DFT results

Within DFT (r2SCAN), a nanosheet of ScGe2SbS5 (+2% uniaxial strain along the shortest lattice vector, other dimensions fixed) (remark: doubtful) is found to have an E_vac − E_VBM of 6.64 eV. A nanosheet of LaOBiS2 (biaxial strain ε∥ = +2%) was studied in RPBE, where its E_vac − E_VBM equals 5.32 eV.